At the r2SCAN level, a W vacancy in a stack of orthorhombic Hf0.5Zr0.5O2 between W(001) electrodes (electrode surface layer at interface 1, local coordination 2×Hf + 8×W, areal concentration 7.5×10¹³ cm⁻²) (remark: one site in one model; the defect moves or rebonds away from this site; only its sign was checked against measurements) shows a shift of the electron barrier (positive if the effective work function rises) of 0.27 eV.
At the PBEsol level, polar orthorhombic (Pca21) HfO2 with Ti on 6.25% of the cation sites ((111) film at -3% biaxial strain, one quasi-random Hf30Ti2O64 cell, uniform polarization reversal with the polar and spacer layers swapping roles) (remark: the same calculation in r2SCAN+rVV10 missed its lab check; real films switch at far lower fields) shows an intrinsic coercive field from the path's steepest slope (forward) of 15.2 MV/cm and an intrinsic coercive field from the path's steepest slope (backward) of 14.4 MV/cm.
At the LAK on r²SCAN geometries level, an O atom (bonded to 2 Ga and 1 Zn; 2.45 Å from the defect) at an O vacancy (charge 0; the missing O was bonded to 3 Ga; nearest metals Ga at 1.4 Å, Ga at 1.6 Å, Ga at 2.1 Å, Ga at 2.8 Å and Ga at 3.4 Å) in amorphous multicomponent oxide with In, Ga and Zn cations in a mole ratio of 1:4:1 (remark: such values missed their lab check; a learned potential made the glass) shows a quadrupole coupling C_Q of ¹⁷O of 4.75 MHz.
According to RPBE, Ni4LuB in P6/mmm, #191 (remark: not checked against measurements) has an electron-phonon coupling constant λ of 0.210, a transport electron-phonon coupling constant λ_tr (along a) of 0.197, a transport electron-phonon coupling constant λ_tr (along c) of 0.212 and a logarithmic average phonon energy ω_log of 17.4 meV.
According to HSE06, an interstitial F atom complexed with a C interstitial (F_i–C_i) in 4H-SiC (4H polytype, charge -2, spin 1/2, about Cs symmetry, nucleus: Si with 5 C at 1.86 to 1.95 Å, 1.87 Å from the atom with the most spin) (remark: the isotropic part lacks core polarization) has an isotropic ²⁹Si hyperfine coupling a of 21.7 MHz and an axial ²⁹Si hyperfine coupling b (A∥ = a + 2b) of 0.22 MHz.
At the r²SCAN ΔSCF on HSE06 geometries level, a Si atom (bonded to 3 O at 1.61 to 1.65 Å and 1 Si at 2.56 Å; 1.3 Å from the defect's centre; 1.5 Å into the amorphous SiO2 from the interface) at an O vacancy (charge 0; 0.2 Å into the amorphous SiO2 from the interface) in a stack of Si(001) with an overlayer of SiO2 (model 2) (remark: atoms' shifts narrowly missed their lab check; one small model of the interface; the frozen core made Si's shifts 12% too large in test molecules; includes this model's interface dipole) shows a core-level Si 2p binding-energy shift (relative to the mean line inside the Si without the defect) of 2.98 eV.
According to RPBE//rev-vdW-DF2, the dissociation step *Mo(CH2CHCH2)3 → *Mo(CH2CHCH2)2 + *CH2CHCH2 on the (110) facet of Mo (remark: this method puts whole depositions too far uphill) has a reaction energy (each species adsorbed separately) of -1.07 eV.
According to transition-state theory on optB88-vdW//r²SCAN+rVV10, the reaction Ru(chd)(CO)3 → RuC9H8O3* (in which its C bonds to the surface's N; Ru(chd)(CO)3 = tricarbonyl(1,3-cyclohexadiene)ruthenium) on clean TiN(100) (lateral cell area 1.16 nm², under 10 Pa of gas) (remark: r2SCAN+rVV10 missed its lab check on sticking probabilities; a structure isn't fully relaxed; with estimated vibrations) has a log10 of the rate constant of the reaction from the adsorbed state in s⁻¹ (250 °C) of 5.1.